r2SCAN and r2SCAN+rVV10 gives CaH12O12P6Sn in R-3 a highest polar LO phonon frequency of 2492 cm⁻¹.

r2SCAN and r2SCAN+rVV10 predicts that Ba4OPSb in I4mm has a highest polar LO phonon frequency of 310 cm⁻¹.

r2SCAN and r2SCAN+rVV10 gives Ba4S3Te in Cmmm a highest polar LO phonon frequency of 238 cm⁻¹.

r2SCAN and r2SCAN+rVV10 gives GeS3Si in P21/c a highest polar LO phonon frequency of 626 cm⁻¹.

r2SCAN and HSE06 gives FeKS2 in C2/c a highest polar LO phonon frequency of 401 cm⁻¹.

r²SCAN gives AuGe4K3 in Pmmn a highest polar LO phonon frequency of 264 cm⁻¹.

r2SCAN and r2SCAN+rVV10 gives InTe in P63/mmc a highest polar LO phonon frequency of 167 cm⁻¹.

r2SCAN+rVV10 and HSE06 gives Cs2Mn3Te4 in Ibam a highest polar LO phonon frequency of 219 cm⁻¹.

r²SCAN gives AuS3ScSn in Pnma a highest polar LO phonon frequency of 376 cm⁻¹.

r²SCAN predicts that GeO4Zn2 in R-3 has a highest polar LO phonon frequency of 814 cm⁻¹.

r²SCAN gives BiInO6Sr2 in P21/c a highest polar LO phonon frequency of 638 cm⁻¹.

r2SCAN+U and HSE06 gives CrMoO3 in R-3 a highest polar LO phonon frequency of 696 cm⁻¹.

r²SCAN predicts that As4BeSn2Zn in I-4 has a highest polar LO phonon frequency of 502 cm⁻¹.

r²SCAN predicts that BaCuS3Y in Cmcm has a highest polar LO phonon frequency of 333 cm⁻¹.

r²SCAN gives NaO12P3Sn2 in R-3 a highest polar LO phonon frequency of 1262 cm⁻¹.

r²SCAN gives rocksalt AgBr in Fm-3m a highest polar LO phonon frequency of 127 cm⁻¹. In experiments on it, the zone-centre LO phonon is 138 cm⁻¹ (NaCl type).

r²SCAN gives Cs2H4Pt in P42/mnm a highest polar LO phonon frequency of 1707 cm⁻¹.

r2SCAN and r2SCAN+rVV10 predicts that Sr3LaP3 in P213 has a highest polar LO phonon frequency of 297 cm⁻¹.

r2SCAN+U and HSE06 predicts that BaFe3(PO4)3 in Imma has a highest polar LO phonon frequency of 1172 cm⁻¹.

r²SCAN gives KLa2NbO6 in C2/m a highest polar LO phonon frequency of 839 cm⁻¹.

r2SCAN and HSE06 predicts that Cu3F2O2 in P21/c has a highest polar LO phonon frequency of 671 cm⁻¹.

r²SCAN predicts that B2BaO6Zr in R-3 has a highest polar LO phonon frequency of 1401 cm⁻¹.

r²SCAN predicts that Lu3Y13O24 in P1 has a highest polar LO phonon frequency of 620 cm⁻¹.

r2SCAN and r2SCAN+rVV10 gives Sr2ScGaSe5 in Cmc21 a highest polar LO phonon frequency of 301 cm⁻¹.

r2SCAN and r2SCAN+rVV10 predicts that S4Se2W3 in P3m1 has a highest polar LO phonon frequency of 435 cm⁻¹.

r²SCAN gives Ag2Mo2O7 in P-1 a highest polar LO phonon frequency of 943 cm⁻¹.

r²SCAN gives BiO3Sc in R3c a highest polar LO phonon frequency of 631 cm⁻¹.

r²SCAN predicts that Y2(SO4)3 in R-3c has a highest polar LO phonon frequency of 1273 cm⁻¹.

r2SCAN and r2SCAN+rVV10 gives BFO in Cm a highest polar LO phonon frequency of 1562 cm⁻¹.

r²SCAN gives Bi2O6PdZn in R3 a highest polar LO phonon frequency of 617 cm⁻¹.

r2SCAN and HSE06 gives NSr in C2/m a highest polar LO phonon frequency of 450 cm⁻¹.

r²SCAN predicts that BeCdSn2P4 in I-4 has a highest polar LO phonon frequency of 528 cm⁻¹.